First-principles data

According to DFT-PBE, ordered In0.5Al0.5P (P3m1) has a V/N of 23.5 Å³/atom.
At the DFT-PBE level, ordered Mg0.5Zn0.5O (P-4m2) (-2% (100) biaxial strain) shows an average electron effective mass of 0.25 m_e.
At the DFT (r2SCAN) level, Ru2Rh (P-3m1) shows a phonon contribution to the basal-plane electrical resistivity at 300 K of 7.900 micro-ohm cm, a phonon contribution to the c-axis resistivity at 300 K of 13.83 micro-ohm cm, an electron-phonon coupling constant λ of 0.633 and an electron MFP at 300 K of 5.938 nm.
According to PET-MAD-S 1.6 (machine-learned potential), half-Heusler HfNiSn (F-43m) (remark: without LO-TO splitting) has a top zone-centre optical mode of 229 cm^-1.